Computed values

formula & space group & case & method & remark & top optical phonon [cm⁻¹] \\
\hline
Sn2ZrSe6 & R-3 & -3.6% biaxial strain in the (0001) plane, other dimensions held & r2SCAN+D3(BJ) & without LO-TO splitting & 274 \\